First-principles data

Crystal & Symmetry & Case & Functional & Remark & Result \\
\hline
ferroelectric orthorhombic hafnium(IV) oxide & - & cobalt on the hafnium site (CoHf) & HSE06 & - & nearest-neighbour distance d$_{NN}$ of Co (neighbour: O), charge -3 2.00 Å; Co displacement from the ideal lattice site, charge state -3 0.74 Å \\
lead(II) zirconate & Pbam & cobalt on the zirconium site (CoZr) & r2SCAN & this charge state isn't settled & nearest-neighbour distance d$_{NN}$ of Co (neighbour: O), charge +6 1.84 Å; Co displacement from the ideal lattice site, charge state +6 0.23 Å; nearest-neighbour distance d$_{NN}$ of Co (neighbour: O), charge +1 1.75 Å; Co displacement from the ideal lattice site, charge state +1 0.11 Å; nearest-neighbour distance d$_{NN}$ of Co (neighbour: O), charge 0 1.87 Å; Co displacement from the ideal lattice site, charge state 0 0.08 Å \\